At the DFT (r2SCAN) level, an O atom (bonded to 1 Ga and 2 Zn; to 2 Ga and 1 Zn without the defect; 2.40 Å from the defect) at an O vacancy (charge +2; the missing O was bonded to 1 In, 1 Ga and 2 Zn; nearest metals Zn at 2.2 Å, Zn at 2.4 Å, In at 2.4 Å, Ga at 3.0 Å and In at 3.6 Å) in InGaZnO4 with an amorphous structure (remark: such values missed their lab check; a learned potential made the glass; includes a lasting rearrangement of the glass) shows a nuclear quadrupole coupling constant C_Q of ¹⁷O of 5.43 MHz and an EFG tensor asymmetry of 0.68.
At the hybrid DFT (HSE06) level, a Ge atom occupying a Si lattice site adjacent to an As atom occupying a Si lattice site in alpha-quartz SiO2 (charge 0, spin 1/2, about C1 symmetry, nucleus: O with 1 Ge at 1.75 Å and 1 As at 1.86 Å, 1.86 Å from the atom with the most spin) (remark: this charge is never the stable one) shows a l = 1 component of the spin population in the atom's PAW sphere of 0.250 electrons.